PBEsol on HSE06 geometries run on diamond (carbon), Mg(C)-Ge(C), charge +1, spin 1/2, about Cs symmetry, nucleus: C with 4 C at 1.49 to 1.54 Å, 2.42 Å from the atom with the most spin finished: carbon-13 contact hyperfine coupling = 3.76 MHz, dipolar part of the ¹³C hyperfine interaction, (A∥ − A_iso)/2 = 2.03 MHz, local spin population from Voronoi analysis = 0.013 electrons
r2SCAN on HSE06 geometries run on 4H-silicon carbide (P63mc), Ca(Si) defect, 4H polytype, charge +1, spin 3/2, on the quasi-cubic site of Si, about Cs symmetry, nucleus: C with 3 Si at 1.85 to 1.86 Å and 1 Ca at 2.25 Å, with the most spin, mean of 2 alike (remark: a state with opposed spins is lower; the ground state is unsure; in a test radical the isotropic part was over 25% off the all-electron value) finished: carbon-13 contact hyperfine coupling = 30.7 MHz, dipolar part of the ¹³C hyperfine interaction, (A∥ − A_iso)/2 = 18.5 MHz